Calculated properties

Task: estimate the r²SCAN+rVV10 result for CsRbSn2I6 in P2_1/m.
Answer: bulk modulus B 17 GPa

Task: estimate the r²SCAN result for LiMoN2 in R3m.
Answer: bulk modulus B 166 GPa

Task: estimate the r²SCAN result for Li7Ba6Cu3MgGe4Si2S24 in P1.
Answer: bulk modulus B 44 GPa

Task: estimate the r²SCAN result for RbLiO2 in Pnma.
Answer: bulk modulus B 44 GPa

Q: What does r²SCAN give for Li11N4H in P63mc?
A: The bulk modulus B is 60 GPa.

Q: What does r²SCAN give for Rb2MgAu9 in Pmm2?
A: The bulk modulus B is 74 GPa.

Task: estimate the PBEsol result for Ac2NTe in P4/nmm.
Answer: bulk modulus B 59 GPa

Task: estimate the r²SCAN result for CuSc23Se24S24 in P1.
Answer: bulk modulus B 54 GPa

Task: estimate the PBEsol result for Lu3RhZn2N in Fd-3m.
Answer: bulk modulus B 123 GPa

Q: What does r²SCAN give for Lu2CuGa3 in P3m1?
A: The bulk modulus B is 90 GPa.

Q: What does r²SCAN give for CuZn7Ge8N16 in P1?
A: The bulk modulus B is 185 GPa.

Task: estimate the r²SCAN+rVV10 result for Li3GeTeSe2 in P2_1/c.
Answer: bulk modulus B 24 GPa